A magnesium dopant on an indium site (MgIn) in cubic ordered In0.75Al0.25As (P-43m, no. 215) (chemically ordered alloy) was studied in r2SCAN+rVV10, where its Bader charge of the Mg atom (defect charge -1) equals 1.59 e.
Within r2SCAN+rVV10, interstitial Mg in 3R-MoS2 (R3m) is found to have a Bader charge of the Mg atom (defect charge +2) of 1.70 e and a Bader charge of the Mg atom (defect charge +1) of 1.69 e.